| Formula | System | Functional | Remark | Initial-state ΔBE(O 1s) vs. the O mean in the defect-free film [eV] | Initial-state O 1s core-level binding energy shift relative to the same atom in the defect-free structure [eV] |
|---|---|---|---|---|---|
| amorphous InGaZnO4 (cooled at 3 K/ps) | O atom (bonded to 1 In, 1 Ga and 2 Zn; 3.80 Å from the defect) at an O vacancy (charge 0; the missing O was bonded to 1 In, 1 Ga and 2 Zn; nearest metals Zn at 1.4 Å, Zn at 1.7 Å, In at 2.3 Å, Ga at 2.7 Å and Ga at 3.1 Å) | r2SCAN | not checked against measurements; a learned potential made the glass; includes a lasting rearrangement of the glass; with the core hole its sign may differ | -0.01 | 0.02 |